DFT results

r2SCAN+rVV10 run on CoGa (110) with a TaNi₃ (100) overlayer finished: interface separation energy = 4.41 J/m2, closest atomic contact across the interface = 2.41 angstrom, contact potential difference Φ(TaNi₃) − Φ(CoGa) = 0.02 eV
r2SCAN+rVV10 run on W(110) on LiF(110) (rock salt structure) (remark: this method failed a lab check: a work of adhesion's change between two substrates) finished: work of interfacial separation per unit area = 0.72 J/m2, min(W_sep, 2γ_metal) = 0.72 J/m2, contact angle = 145 °
r2SCAN+rVV10 run on Ba₃W₂O₉ (011̄2) with a CuBSe₂ (110) overlayer finished: interface separation energy = 0.61 J/m2, closest atomic contact across the interface = 1.41 angstrom, interface dipole Δ = 2.10 eV
r2SCAN+rVV10 run on Ta(110) on TiAl-ended Ti3AlC(001) (antiperovskite structure) finished: work of interfacial separation per unit area = 3.47 J/m2, min(W_sep, 2γ_metal) = 3.47 J/m2, contact angle = 78 °, vertical distance across the interface = 2.31 angstrom
r2SCAN+rVV10 run on Fm-3m LaS(100) on R-3m Bi2Se3(0001) (remark: this method failed a lab check: work of separation) finished: interface separation energy = 1.11 J/m2
r2SCAN+rVV10 run on SrS (100) with an AuSn₄ (010) overlayer (remark: this method failed a lab check: work of separation) finished: interface separation energy = 0.51 J/m2
r2SCAN+rVV10 run on film of Ir (001) on V₂O₅ (001) (remark: this method failed a lab check: a work of adhesion's change between two substrates) finished: work of interfacial separation per unit area = 1.09 J/m2, min(W_sep, 2γ_metal) = 1.09 J/m2, contact angle = 134 °
r2SCAN+rVV10 run on Cu₂CdSiS₄ (010) with an Ag₃PS₄ (010) overlayer finished: interface separation energy = 0.73 J/m2, closest atomic contact across the interface = 2.29 angstrom, interface dipole Δ = 0.10 eV
r2SCAN+rVV10 run on ZnSnAs₂ (100) with a monoclinic Ga₂O₃ (100) overlayer finished: interface separation energy = 0.49 J/m2, closest atomic contact across the interface = 2.13 angstrom, interface dipole Δ = 0.34 eV
r2SCAN+rVV10 run on YBO₃ (100) with a tetragonal ZrO₂ (100) overlayer finished: interface separation energy = 1.72 J/m2, closest atomic contact across the interface = 2.21 angstrom, interface dipole Δ = 0.50 eV
r2SCAN+rVV10 run on CaAg (010) with a Cr₃C (001) overlayer finished: interface separation energy = 2.25 J/m2, closest atomic contact across the interface = 2.45 angstrom, contact potential difference Φ(Cr₃C) − Φ(CaAg) = 1.88 eV
r2SCAN+rVV10 run on Ag(001) on CoSi(001) (FeSi structure) finished: work of interfacial separation per unit area = 2.19 J/m2, min(W_sep, 2γ_metal) = 2.19 J/m2, contact angle = 46 °, vertical distance across the interface = 2.04 angstrom
r2SCAN+rVV10 run on film of Bi (0001) on ZrSi (111) finished: work of interfacial separation per unit area = 0.89 J/m2, contact angle = 0 °, vertical distance across the interface = 1.91 angstrom
r2SCAN+rVV10 run on P4/mbm V3B2(110) on C2/m CuAl(001) finished: interface separation energy = 4.10 J/m2, closest atomic contact across the interface = 2.45 angstrom, contact potential difference Φ(V₃B₂) − Φ(CuAl) = 0.48 eV
r2SCAN+rVV10 run on Pnma NiSi(001) on P2/c InNbO4(010) (remark: this method failed a lab check: work of separation) finished: interface separation energy = 2.27 J/m2
r2SCAN+rVV10 run on C2/c Ta2O5(110) on F-43m GaN(110) finished: interface separation energy = 1.40 J/m2, closest atomic contact across the interface = 1.94 angstrom, interface dipole Δ = -0.38 eV
r2SCAN+rVV10 run on LaMg₃ (100) with a HfTe₃ (001) overlayer finished: interface separation energy = 1.50 J/m2, closest atomic contact across the interface = 2.79 angstrom, contact potential difference Φ(HfTe₃) − Φ(LaMg₃) = 1.74 eV
r2SCAN+rVV10 run on LaYO₃ (001) with a fcc Co (110) overlayer (remark: this method failed a lab check: work of separation) finished: interface separation energy = 2.25 J/m2
r2SCAN+rVV10 run on CaS (100) with an YN (100) overlayer finished: interface separation energy = 0.54 J/m2, closest atomic contact across the interface = 2.70 angstrom, interface dipole Δ = -0.06 eV
r2SCAN+rVV10 run on film of Cd (0001) on C54-structured TiSi₂ (111) finished: work of interfacial separation per unit area = 0.94 J/m2, min(W_sep, 2γ_metal) = 0.92 J/m2, contact angle = 0 °, vertical distance across the interface = 2.25 angstrom
r2SCAN+rVV10 run on Cmc21 MoP2(111) on R-3m YOF(0001) (remark: this method failed a lab check: work of separation) finished: interface separation energy = 0.46 J/m2
r2SCAN+rVV10 run on ZrSiO₄ (100) with a PrH₂ (111) overlayer (remark: this method failed a lab check: work of separation) finished: interface separation energy = 1.31 J/m2
r2SCAN+rVV10 run on TeO₃ (011̄2) with a Nb₃Sn (110) overlayer (remark: this method failed a lab check: work of separation) finished: interface separation energy = 4.08 J/m2
r2SCAN+rVV10 run on NiF₂ (101) with a W₅Si₃ (101) overlayer (remark: this method failed a lab check: work of separation) finished: interface separation energy = 1.41 J/m2